{"formula": "cubic LaFe4Sb12", "sg": "Im-3", "xc": "DFT (PBE)", "density of states within about 0.4 eV of the Fermi energy [states/eV per atom]": 0.338, "spin polarization near the Fermi level [%]": -49.66, "largest local spin magnetic moment μ_spin [μ_B]": 0.355}
{"formula": "WMoSe2Te2", "sg": "Pm", "case": "-1% uniaxial strain along [100]", "xc": "TPSS", "density of states within about 0.4 eV of the Fermi energy [states/eV per atom]": 0.291}
{"formula": "trigonal MoReSn2S8", "sg": "P3m1", "xc": "r2SCAN meta-GGA", "density of states within about 0.4 eV of the Fermi energy [states/eV per atom]": 0.189}
{"formula": "monoclinic CuC5As3H4S", "sg": "P2_1", "case": "at 4 GPa", "xc": "PBE+D3", "density of states within about 0.4 eV of the Fermi energy [states/eV per atom]": 0.156}